cubic GaP(110) deposited on cubic AlP(110) was studied in r²SCAN+rVV10 with HSE06 band edges, where its valence-band offset (GaP minus AlP) equals 0.676 eV and its conduction-band offset (GaP minus AlP) equals 0.623 eV. In the lab, the interface of AlP with GaP (zincblende) shows a valence band offset of 0.55 eV (GaP's edge is the higher).

Within r²SCAN+rVV10 with HSE06 band edges, hexagonal WSe$_2$(0001) deposited on monoclinic As$_2$Se$_3$(010) is found to have a valence-band offset (WSe$_2$ minus As$_2$Se$_3$) of 0.491 eV and a conduction-band offset (WSe$_2$ minus As$_2$Se$_3$) of -0.0583 eV.

monoclinic ZrO$_2$(110) deposited on tetragonal HfSiO$_4$(110) was studied in r²SCAN+rVV10 with HSE06 band edges, where its valence-band offset (ZrO$_2$ minus HfSiO$_4$) equals 0.917 eV and its conduction-band offset (ZrO$_2$ minus HfSiO$_4$) equals -1.17 eV.

Fm-3m KBr(100) on F-43m BP(100), fit 2 was studied in r²SCAN+rVV10 with HSE06 band edges, where its valence-band offset (KBr minus BP) equals -1.01 eV and its conduction-band offset (KBr minus BP) equals 2.56 eV.

Within r²SCAN+rVV10 with HSE06 band edges, P-3m1 ZrS2(0001) on P21/m V2O5(001) is found to have a valence-band offset (ZrS$_2$ minus V$_2$O$_5$) of 2.35 eV and a conduction-band offset (ZrS$_2$ minus V$_2$O$_5$) of 1.18 eV.

Pnma MoO3(100) on P-4m2 AlInP2(100) [zincblende (110)] was studied in r²SCAN+rVV10 with HSE06 band edges, where its valence-band offset (MoO$_3$ minus AlInP$_2$) equals -2.63 eV and its conduction-band offset (MoO$_3$ minus AlInP$_2$) equals -1.61 eV.

Within r²SCAN+rVV10 with HSE06 band edges, cubic KF(100) deposited on trigonal MgCl$_2$(0001) is found to have a valence-band offset (KF minus MgCl$_2$) of 1.23 eV and a conduction-band offset (KF minus MgCl$_2$) of 2.63 eV.

cubic SrF$_2$(111) deposited on tetragonal Ba$_2$OTe(001), fit 2 was studied in r²SCAN+rVV10 with HSE06 band edges, where its valence-band offset (SrF$_2$ minus Ba$_2$OTe) equals -5.19 eV and its conduction-band offset (SrF$_2$ minus Ba$_2$OTe) equals 1.47 eV.

Within r²SCAN+rVV10 with HSE06 band edges, cubic CsF(100) deposited on orthorhombic Zn$_2$SnO$_4$(001) [spinel (100)] is found to have a valence-band offset (CsF minus Zn$_2$SnO$_4$) of -2.09 eV and a conduction-band offset (CsF minus Zn$_2$SnO$_4$) of 2.44 eV.

Within r²SCAN+rVV10 with HSE06 band edges, monoclinic ZnV$_2$O$_6$(10$\bar{1}$) deposited on tetragonal ScVO$_4$(101) is found to have a valence-band offset (ZnV$_2$O$_6$ minus ScVO$_4$) of -0.130 eV and a conduction-band offset (ZnV$_2$O$_6$ minus ScVO$_4$) of -0.685 eV.

Within r²SCAN+rVV10 with HSE06 band edges, cubic K$_2$SiF$_6$(111) deposited on rhombohedral In$_6$WO$_{12}$(0001) is found to have a valence-band offset (K$_2$SiF$_6$ minus In$_6$WO$_{12}$) of -2.14 eV and a conduction-band offset (K$_2$SiF$_6$ minus In$_6$WO$_{12}$) of 4.34 eV.

P21 HfZrO4(001) [ferroelectric hafnia (100)] on I-42m Zr3GeO8(001) was studied in r²SCAN+rVV10 with HSE06 band edges, where its valence-band offset (HfZrO$_4$ minus Zr$_3$GeO$_8$) equals 0.208 eV and its conduction-band offset (HfZrO$_4$ minus Zr$_3$GeO$_8$) equals 0.212 eV.

Within r²SCAN+rVV10 with HSE06 band edges, cubic BeSe(110) deposited on orthorhombic Si$_2$N$_2$O(110) is found to have a valence-band offset (BeSe minus Si$_2$N$_2$O) of 1.39 eV and a conduction-band offset (BeSe minus Si$_2$N$_2$O) of -1.92 eV.

cubic SrS(100) deposited on orthorhombic RuP$_2$(101) was studied in r²SCAN+rVV10 with HSE06 band edges, where its valence-band offset (SrS minus RuP$_2$) equals -1.30 eV and its conduction-band offset (SrS minus RuP$_2$) equals 1.07 eV.

orthorhombic AlGaN$_2$(100) [wurtzite (11-20)] deposited on tetragonal ZnGa$_2$S$_4$(100), fit 2 was studied in r²SCAN+rVV10 with HSE06 band edges, where its valence-band offset (AlGaN$_2$ minus ZnGa$_2$S$_4$) equals -0.0845 eV and its conduction-band offset (AlGaN$_2$ minus ZnGa$_2$S$_4$) equals 0.732 eV.

Within r²SCAN+rVV10 with HSE06 band edges, Pnma CaZrO3(001) on Pnma LaRhO3(001) is found to have a valence-band offset (CaZrO$_3$ minus LaRhO$_3$) of -1.70 eV and a conduction-band offset (CaZrO$_3$ minus LaRhO$_3$) of 1.79 eV.